Calculated properties

SiO2 (amorphous, 4.1 surface OH per nm²), Cl atom (bonded to Al; accepting an H bond from O) of intact adsorbed AlMe2Cl, θ = 0.69 nm⁻²; HSE06 ΔSCF on r2SCAN+rVV10 geometries (remark: not checked against measurements; one small patch, and a learned potential made the glass; the surface is metastable, as it has a lower form); core-level Cl 2p3/2 binding-energy shift (relative to Cl bonded to Al in gaseous AlMe2Cl): -1.07 eV
(2×2)-O_fcc/Ir(111) at θ_O = 0.25, Cl atom (bonded to Cl, and to Ir of the surface) of intact adsorbed Cl2, θ = 0.98 nm⁻²; PBEsol ΔSCF on r2SCAN+rVV10 geometries (remark: not checked against measurements; at best metastable, as a reacted form is lower); core-level Cl 2p3/2 binding-energy shift (relative to Cl bonded to Cl in gaseous Cl2, after adding the adsorbate-free surface's work function): -3.75 eV
Mo(110), with half a layer of O in threefold hollows (2×1), Cl atom (bonded to Mo; one of 2 alike) of intact adsorbed MoO2Cl2, coverage 0.89 per nm²; RPBE ΔSCF on r2SCAN+rVV10 geometries (remark: not checked against measurements; partly dissociated, with a bond stretched by over 18%); core-level Cl 2p3/2 binding-energy shift (relative to Cl bonded to Mo in gaseous MoO2Cl2, after adding the adsorbate-free surface's work function): -3.51 eV
fluorinated monoclinic HfO2(001), with 7.6 bridging F per nm², Cl atom (bonded to Hf, and to Hf of the surface; one of 2 alike) of intact adsorbed HfCl4, coverage 0.95 per nm²; HSE06 ΔSCF on r2SCAN+rVV10 geometries (remark: not checked against measurements; one of several forms of this termination; the surface is metastable, as it has a lower form); core-level Cl 2p3/2 binding-energy shift (relative to Cl bonded to Hf in gaseous HfCl4): -1.35 eV